r2SCAN gives Se3TeZn4 in Cm a hole mass (harmonic mean over directions) of 0.316 m_e.